[PBEsol on r²SCAN geometries] cubic trinickel silicide (Pm-3m), hafnium impurity atoms dissolved, chemical potentials bounded by the elemental phases or spontaneous vacancy formation, competing compounds not considered (remark: the same calculation in r2SCAN missed its lab check; this route is in doubt): Ni-rich equilibrium activation enthalpy of diffusion via V_Ni, with its most stable site as the zero of energy = 4.67 eV, activation energy for Ni-vacancy-mediated diffusion at equilibrium under Si-rich conditions, referenced to the most stable site = 1.71 eV